{"compound": "Cs5H4Br", "space_group": "C2/m", "system": "neutral Cs vacancy (next to 6 H), 30-atom cell", "method": "DFT-r2SCAN", "mean outward shift of the defect site's first shell of neighbours [Å]": 0.365, "largest shift of a host atom [Å]": 0.411}
{"compound": "TiMo3Te8", "space_group": "Pmm2, orthorhombic", "system": "neutral V_Mo center (site 2 of 3), 24-atom simulation cell, with respect to the elemental phases", "method": "DFT-HSE06", "remark": "doubtful: it includes the strain energy of another functional's geometry", "formation energy [eV]": 3.69}
{"compound": "Hf3CrAl2C2", "space_group": "P3m1, trigonal", "method": "DFT-r2SCAN", "lattice constant a [Å]": 3.201, "lattice constant c [Å]": 13.94}
{"compound": "CaHfO3", "space_group": "R-3, rhombohedral", "system": "(10-11)-oriented surface, 9.1 Å thick layer", "method": "DFT-HSE06", "mean distance to the nearest neighbour [Å]": 2.043, "distance between the film's outermost nuclei [Å]": 8.533, "shortest distance between two atoms [Å]": 1.898}